formula; case; theory; remark; result
wurtzite AlN; Mg_Al–Vac_N, charge -1, spin 1/2, about Cs symmetry, nucleus: Al with 4 N at 1.88 to 1.89 Å, 3.04 Å from the atom with the most spin; hybrid DFT (HSE06); the sign means little, as η is near 1; "²⁷Al quadrupolar coupling constant -0.82 MHz; EFG asymmetry (V_xx − V_yy)/V_zz 0.99"
theta-Al2O3; Hf_Al–Hf_Al, charge +1, spin 1/2, on the Al site with 6 O at a mean 1.93 Å and the Al site with 6 O at a mean 1.93 Å, about Cs symmetry, nucleus: Al with 6 O at 1.83 to 2.05 Å, 3.15 Å from the atom with the most spin; hybrid DFT (HSE06); -; "²⁷Al quadrupolar coupling constant 5.25 MHz; EFG asymmetry (V_xx − V_yy)/V_zz 0.15; spin density integrated over the atom's Voronoi cell 0.002 electrons; s-orbital spin population in the atom's PAW sphere 0.001 electrons"